Simulation summary

bixbyite In₂O₃, N_O-Sn_In, C1-symmetric defect with net charge +1 by RPBE at r2SCAN's lattice → N-Sn bond distance at the defect site 2.117 Å